Computed values

r²SCAN gives Li4GeIrO6 [C2] a sizes of spin moments (with spin-orbit coupling, Ir) of 0.19 μB.
r2SCAN+rVV10 gives CsHg2InBr8 [P-1] a field gradient Vzz (Hg) of 31.1 ×10²¹ V/m² and a field gradient's asymmetry (Hg) of 0.67.